Sr6Sn2Si (P-62m) | r²SCAN | theoretical band gap 0.00 eV
Hf2MnCu (P4/mmm) | r²SCAN | theoretical band gap 0.00 eV
caesium hexachloroplumbate(IV) (Fm-3m) | HSE06 | theoretical band gap 2.43 eV
Rb₂AgMg₂F₇ (I4/mmm) | HSE06 | theoretical band gap 5.42 eV
NaH2I (Pmmn) | HSE06 | theoretical band gap 5.09 eV
LaY₅N₆ (C2/m) | HSE06 | theoretical band gap 1.08 eV
BaSnBi2 (Cmcm) | HSE06 | theoretical band gap 0.00 eV
NbW2Se4S2 (R3m) | HSE06 | theoretical band gap 0.00 eV
stillwellite-type strontium borophosphate | HSE06 | theoretical band gap 7.43 eV
Rb2AcPuTe4 (P2/m) | r²SCAN+rVV10 | theoretical band gap 0.94 eV
Hf₃Pd₅ (P4/mmm) | r²SCAN | theoretical band gap 0.00 eV
AcAlIO₆ (P312) | r²SCAN | theoretical band gap 0.00 eV